Crystal	Space group	System	Functional	Remark	Result
PtNi2CuAl2(110) surface	P4mm	slab thickness = 6.2 Å	WC	doubtful	near-Fermi-level density of states (DOS, window half-width ≈ 0.2 eV) 0.634 states/eV per atom
Cs3PSe2S	Cm	-	HSE06	-	ΔE_mix vs. R3m Cs3PS3 and R3m Cs3PSe3 -0.682 meV atom⁻¹
Fr2RbNbTe4(100) surface	I-42m	slab thickness = 13.8 Å	BEEF-vdW	doubtful: the cells may differ in a second way, such as a distortion that only some of them made, so their differences needn't come from the stated change	EA 3.82 eV
Cs2SrMnBr6	P-3m1	neutral Mn self-interstitial, 30-atom supercell	r2SCAN	-	net magnetic moment of the simulation cell (spin only) 18 Bohr magnetons; largest atomic spin magnetic moment 4.603 Bohr magnetons
Mn3Si (trimanganese silicide)	Pmmn	(001) face, slab thickness = 4.2 Å	HSE06	doubtful: the cells may differ in a second way, such as a distortion that only some of them made, so their differences needn't come from the stated change	workfunction 4.36 eV
W2Ru6Si3Ge	I4mm	-	PET-OMat-S (machine-learned potential)	-	E_f -0.35 eV per atom
alpha-gallium sesquioxide(11-20) surface	-	slab thickness = 10.0 Å	r2SCAN	-	E_vac − E_VBM 7.42 eV
Ti6SiC2N2	C2/m	-	PBEsol	doubtful: the cell and its end members may not have kept one structure	ΔE_mix vs. C2/m Ti6C3N2 and C2/m Ti6Si3N2 176.9 meV atom⁻¹
NaSr2InBr6	R3	neutral Br vacancy (site 2 of 2), 30-atom cell, chemical potentials of the pure elements	rev-vdW-DF2	doubtful: it includes the strain energy of another functional's geometry	formation energy E_f 3.98 eV
LaZnSi	P63/mmc	neutral Si interstitial, 36-atom cell, from the pure elements	PBEsol	-	formation energy E_f 0.57 eV
Au2Ag3In2	C2/m	Pd substituting for Ag (next to 5 Ag, 4 Au and 3 In), 1 in 12	HSE06	doubtful: it includes the strain energy of another functional's geometry	substitution energy -0.77 eV
Mg2Ga2S5	P-3m1	2D form, 2-layer stack	HSE06+D3	-	computed minimum direct band gap 2.495 eV; direction-averaged hole mass m_h (harmonic mean) 0.586 m₀